Calculated properties

Mg6MnAs2 (P-62m), +1.5% strain applied along the [0001] axis; TM; volume 19.6 Å³ per atom
Ti3HfO (Pm-3m); r²SCAN; volume 15.1 Å³ per atom
MoRu3 (Pmm2); r²SCAN; volume 14.0 Å³ per atom
CuSbN2 (I-42d); r²SCAN; volume 13.3 Å³ per atom